First-principles data

formula	space group	case	method	remark	result	experimental value
Sc4SbS2	Cmcm	-1.5% biaxial strain in the (001) plane	r2SCAN	-	density of states N(E) averaged over approximately EF ± 0.4 eV 0.535 states/eV per atom; E_strain 4.255 meV/atom; average in-plane stress (σxx + σyy)/2 (tensile > 0) -2.281 GPa	-
rhombohedral In₄Al₃P₆Sb	R3m	-	r2SCAN+rVV10	-	average volume per atom 24.5 Å3/atom	-
Ba3Sc2ZrO9	P-3m1	-	r2SCAN	-	a 5.929 Å; unit-cell edge length c 7.275 Å; density ρ 5.527 g cm⁻³; avg. NN distance rNN 2.263 Å	-
orthorhombic Y₃ZrAs₄	Cmmm	-	r2SCAN	-	ΔHf -1.70 eV atom⁻¹	-
orthorhombic InAl₃N₂P₂	Cmm2	-	PET-OMAD-S (machine-learned potential)	-	lowest optical phonon frequency at Γ (imaginary shown as negative) 112.0 1/cm	-
rhombohedral SrPdCl₆	R3̄m	-	LDA	doubtful: it includes the strain energy of another functional's geometry	ΔHf -1.36 eV atom⁻¹	-
monoclinic PNO	Cc	-	MACE-MPA-0 (machine-learned potential)	-	G_VRH 45.61 GPa; isotropic Young's modulus in the Voigt–Reuss–Hill (VRH) scheme 103.8 GPa; Poisson's ratio νH in the Hill approximation 0.138; vL (polycrystal) 6.531 km/s; speed of sound (shear waves, polycrystal) 4.233 km/s; Debye temperature from elastic constants 584.1 K	-
rhombohedral PtAuAg₂	R3̄m	+2.4% [0001] uniaxial strain, lateral dimensions fixed	r2SCAN	doubtful	E_strain 5.684 meV/atom	-
tetragonal Ba₄Rh₂Au₂CN	I4/mmm	-	r2SCAN	-	elastic stiffness c33 232.9 GPa; elastic stiffness c44 13.79 GPa; Poisson's ratio νH in the Hill approximation 0.310; vL (polycrystal) 3.564 km/s; speed of sound (shear waves, polycrystal) 1.871 km/s; Debye temperature from elastic constants 211.7 K	-
trigonal CaSn₂S₃	P3̄m1	P = 3 GPa	PBEsol	-	median optical transition energy 3.141 eV	-
orthorhombic HfZr₃Mo₂Si₄	Amm2	+2% isotropic strain within the (001) plane	HSE12	-	calculated band gap 0.00 eV	-
rhombohedral SrPd₄O₈	R3̄m	+3% isotropic strain within the (0001) plane	r2SCAN	doubtful: the average over energy may be far from the value at the Fermi level itself, and can even change the other way	density of states N(E) averaged over approximately EF ± 0.4 eV 0.732 states/eV per atom	-
rock salt SnSe	Fm3̄m	geometry optimized from Pmmn	rev-vdW-DF2	-	ΔHf -0.48 eV atom⁻¹	SnSe (Pnma): formation enthalpy -92 kJ/mol (298 K)
PbHg2STe2	P3m1	-	SG4	-	elastic stiffness c44 12.45 GPa; Poisson's ratio νH in the Hill approximation 0.325; vL (polycrystal) 2.401 km/s; speed of sound (shear waves, polycrystal) 1.222 km/s; Debye temperature from elastic constants 128.3 K	-
hexagonal AuCuFe₂O₄	P6̄m2	+2.4% isotropic strain within the (0001) plane	r2SCAN	-	average volume per atom 12.3 Å3/atom	-
trigonal W₂V₂S₅Te₃	P3m1	-	HLE17	doubtful	magnetic moment per atom 0.00 μ_B/atom	-